Computed values

cubic CaF2 (space group Fm-3m), H–F complex (H(i)–F(i)), charge 0, atom: Ca with 9 F at 2.29 to 2.85 Å and 1 H at 2.43 Å, 2.4 Å from the defect
functional: PBEsol ΔSCF on r²SCAN geometries
remark: such values missed their lab check, which had only other elements
Ca 2p core-electron binding energy shift (ΔCEBE) relative to the pristine lattice: 0.21 eV